DFT results

GGA-PBEsol run on intergranular diffusion of S along the Σ9 (114)[1-10] symmetric tilt boundary in fcc Rh (remark: the same calculation in r2SCAN missed its lab check) finished: solute segregation energy from the preferred site in bulk rhodium (negative for binding) = -0.95 eV